r²SCAN+rVV10 gives benzotriazole adsorbed on bare NiAl(110) (adsorbed as the whole molecule, 1.08 per square nanometre) a shortest bond from adsorbate N to surface Al of 2.01 Å, a shortest bond from adsorbate N to surface Ni of 1.91 Å and a largest N-N bond length change upon adsorption of 0.041 Å.
r²SCAN+rVV10 gives pyridine adsorbed on amorphous Al2O3 with 7.2 OH per nm² (coverage 0.90 per nm², intact) (remark: one small patch, and a learned potential made the glass; the surface is metastable, as it has a lower form) a shortest bond from adsorbate N to surface Al of 2.04 Å.